Calculated properties

## Co substituting for Al at the Σ5 (310)[001] symmetric tilt grain boundary in L12 Al3Sc, 0.95 solute atoms per nm²
r2SCAN results
remark: not checked against measurements
E_seg at the most stable site vs. the same site type in bulk Al3Sc (negative if bound): -1.34 eV